{"compound": "trigonal Cu2 La1 S4 Y1", "space_group": "P-3m1", "method": "DFT-PBEsol", "hole effective mass (harmonic mean over directions) [m_0]": 0.686, "elastic stiffness coefficient c11 [GPa]": 69.64, "elastic stiffness coefficient c12 [GPa]": 34.42, "elastic stiffness coefficient c13 [GPa]": 52.67, "elastic stiffness coefficient c33 [GPa]": 147.6}
{"compound": "rhombohedral Hf2 In1 N1", "space_group": "R-3m", "method": "DFT-PBEsol", "intrinsic resistivity at 300 K [μΩ-cm]": 21.8}
{"compound": "monoclinic Mg1 Pb1 S4 Sn1 Zn1", "space_group": "P2/m", "system": "+2.4% strain applied along the [010] axis", "method": "DFT-PBEsol", "remark": "without LO-TO splitting", "highest Γ-point phonon frequency [cm⁻¹]": 258}
{"compound": "tetragonal Hf2 Rh1 Zr1", "space_group": "P4/mmm", "system": "+1.6% uniaxial deformation along [110], cell otherwise fixed", "method": "SG4", "lowest zone-center optical phonon frequency (negative if imaginary) [cm⁻¹]": 77.62}
{"compound": "K2AcLuSe4", "space_group": "P2/m", "method": "DFT-r2SCAN", "formation energy per atom [eV/atom]": -2.01}
{"compound": "monoclinic Ca4 Se3 Sn2 Te3", "space_group": "C2/m", "method": "PET-OMat-S (machine-learned potential)", "bulk modulus K [GPa]": 41}
{"compound": "monoclinic I4 K2 Na1 Rb1", "space_group": "P2/m", "method": "DFT-HSE06", "atomic volume [Å^3/atom]": 44.4}
{"compound": "tetragonal Au1 Mg1 N1 Ni2", "space_group": "P4/mmm", "method": "optPBE-vdW", "atomic volume [Å^3/atom]": 12.5}
{"compound": "Pb3Sn2HgTe6", "space_group": "C2/m", "method": "DFT-PBEsol", "bulk modulus K [GPa]": 46}
{"compound": "trigonal Cd2 Mg1 S3", "space_group": "P3m1", "system": "(0001) in-plane biaxial strain of +2.4%", "method": "DFT-PBEsol", "computed bandgap energy [eV]": 1.41}
{"compound": "orthorhombic Ag3 Nb1 S2 Te2", "space_group": "Cmm2", "method": "DFT-PBEsol", "total (electronic + ionic) dielectric constant": 7.2}
{"compound": "SrZn2GaSi", "space_group": "I4mm", "method": "PET-OMat-S (machine-learned potential)", "elastic stiffness coefficient c44 [GPa]": 46.96, "Poisson's ratio (Voigt–Reuss–Hill average)": 0.202, "longitudinal sound speed in the polycrystalline material [km s⁻¹]": 4.575, "transverse wave speed c_T in a polycrystalline solid [km s⁻¹]": 2.796, "Θ_D (elastic) [K]": 338.6}
{"compound": "hexagonal Mo3 Ni1 Ru2", "space_group": "P-6m2", "method": "DFT-PBEsol", "remark": "without LO-TO splitting", "highest Γ-point phonon frequency [cm⁻¹]": 253}
{"compound": "orthorhombic Cu1 Ni1 Ru1 Ta1", "space_group": "Pmmm", "method": "HISS", "lowest zone-center optical phonon frequency (negative if imaginary) [cm⁻¹]": 127.5}
{"compound": "rhombohedral Hg1 Pb3 Sn1 Te5", "space_group": "R3m", "method": "rev-vdW-DF2", "computed bandgap energy [eV]": 0.00}
{"compound": "Zr4Si2CN", "space_group": "P-3m1", "system": "-1.5% biaxial strain in the (0001) plane", "method": "DFT-HSE06", "atomic volume [Å^3/atom]": 15.3}
{"compound": "NbTaMo4", "space_group": "Cmmm", "system": "+1.5% shear strain between [100] and [001]", "method": "DFT-r2SCAN", "average distance from each atom to its closest neighbor [angstrom]": 2.746, "shortest Mo–X distance (X in the first shell) [angstrom]": 2.722, "longest Mo–neighbour distance in the first coordination sphere [angstrom]": 2.793}
{"compound": "rhombohedral sodium gallate", "space_group": "R-3m", "method": "B3LYP", "absorption edge at α = 10 μm⁻¹ [eV]": 3.736, "R(589 nm) [%]": 10.02, "refractive index n (λ = 589 nm)": 1.927, "k (589 nm)": 0.000, "refractive index n (λ = 193 nm)": 1.817, "k (193 nm)": 0.504}
{"compound": "cubic Ge3 Si5", "space_group": "P-43m", "method": "M06-SX", "computed bandgap energy [eV]": 0.93}
{"compound": "trigonal Mo6 Ta2 W1", "space_group": "P-31m", "method": "DFT-PBEsol", "bulk modulus K [GPa]": 270}
{"compound": "rhombohedral Ag1 Se2 Tl1", "space_group": "R-3m", "method": "MACE-MPA-0 (machine-learned potential)", "bulk modulus K [GPa]": 55}
{"compound": "rhombohedral Hf2 Pt1 Ta3", "space_group": "R-3m", "system": "lattice parameters set to Hf2V3Pt values", "method": "MS2", "near-Fermi-level density of states (DOS, window half-width ≈ 0.2 eV) [states/eV per atom]": 0.590}
{"compound": "tetragonal Mo6 Nb1 Ti1", "space_group": "P4/mmm", "method": "PET-OMat-S (machine-learned potential)", "lowest zone-center optical phonon frequency (negative if imaginary) [cm⁻¹]": 144.7}
{"compound": "monoclinic vanadium pentasulfide", "space_group": "C2/c", "method": "DFT-r2SCAN", "formation energy per atom [eV/atom]": -0.84}
{"compound": "rhombohedral Al1 Ga1 O3", "space_group": "R-3", "method": "DFT-r2SCAN", "G_VRH [GPa]": 129.2, "modulus of elasticity (Hill average) [GPa]": 329.9, "elastic stiffness coefficient c11 [GPa]": 455.1, "elastic stiffness coefficient c12 [GPa]": 174.7, "elastic stiffness coefficient c13 [GPa]": 130.8}
{"compound": "Cr2FeAl", "space_group": "Pmmm", "system": "+1.2% biaxial strain in the (001) plane", "method": "DFT-PBEsol", "remark": "doubtful", "a-axis length [angstrom]": 2.929, "length of lattice vector b [angstrom]": 3.920, "unit-cell parameter c [angstrom]": 4.071, "crystallographic density D_x [g cm⁻³]": 6.636, "average distance from each atom to its closest neighbor [angstrom]": 2.447, "shortest Al–X distance (X in the first shell) [angstrom]": 2.447}
{"compound": "tetragonal O8 Sc1 V2 Y1", "space_group": "I-4", "system": "(001) in-plane biaxial strain of -1.5%", "method": "DFT-r2SCAN", "out-of-plane strain normal to (001) [%]": 1.486}
{"compound": "MgGa2GeN4", "space_group": "I-42m", "system": "-1.5% uniaxial strain along [001]", "method": "DFT-PBEsol", "strain energy [meV/atom]": 0.992, "applied uniaxial stress (σ > 0 for tension) [GPa]": -1.728}
{"compound": "cubic H6 Ir1 Li1 Sr1", "space_group": "F-43m", "method": "mBEEF", "atomic volume [Å^3/atom]": 11.0}
{"compound": "tetragonal Ca1 Eu1 Mg2 Sr2", "space_group": "I4/mmm", "method": "DFT-PBEsol", "remark": "not the ground state", "formation energy per atom [eV/atom]": -0.03}
{"compound": "tetragonal Cu4 Ni1", "space_group": "I4/m", "method": "DFT-PBEsol", "atomic volume [Å^3/atom]": 11.1}
{"compound": "tetragonal B1 Ga3 N2 P2", "space_group": "P-4m2", "method": "MACE-MPA-0 (machine-learned potential)", "bulk modulus K [GPa]": 93}